Computed values

| Compound | Space group | Theory | Electronic band gap at the r2SCAN+SOC level [eV] |
|---|---|---|---|
| BiScO3 | R-3 | r2SCAN + SOC | 2.48 |
| AlCa2O3Cl | P4/nmm | r2SCAN + SOC | 4.48 |
| TiBa2Se2S2 | I4/mmm | r2SCAN + SOC | 0.00 |
| InLaBa2Te4 | P2/m | r2SCAN + SOC | 0.20 |
| NaCaBiF6 | P3 | r2SCAN + SOC | 4.45 |
| AlYGeO5 | C2/c | r2SCAN + SOC | 4.22 |
| Pb2NaK3O6 | C2/m | r2SCAN + SOC | 1.91 |
| BaLaAgS3 | Cmcm | r2SCAN + SOC | 2.17 |
| PaPb2Rb3S6 | C2/m | r2SCAN + SOC | 1.69 |
| Bi2Na3SbS6 | C2/m | r2SCAN + SOC | 0.94 |
| Cs3As2Br6Cl3 | P-3m1 | r2SCAN + SOC | 2.21 |
| Mg3TiO8B2 | Pmc2_1 | r2SCAN + SOC | 2.81 |
| SnGeO3 | R-3 | r2SCAN + SOC | 2.32 |
| C12H18N2O2 | P2_1/c | r2SCAN + SOC | 5.06 |
| pyrochlore-type lanthanum zirconate | - | r2SCAN + SOC | 4.53 |
| Al2Mg3Se6 | R3 | r2SCAN + SOC | 2.76 |